{"formula": "CuGeBi", "sg": "P3m1", "xc": "r2SCAN meta-GGA", "lowest optical phonon at the zone centre (negative if imaginary) [cm⁻¹]": 90.14}
{"formula": "LaTeF", "sg": "P-6m2", "xc": "DFT (PBEsol)", "hole mass (harmonic mean over directions) [m_e]": 0.317, "shear modulus (Hill average) [GPa]": 40.68, "Young's modulus (Hill average) [GPa]": 103.7, "elastic constant C11 [GPa]": 138.6, "elastic constant C12 [GPa]": 67.38}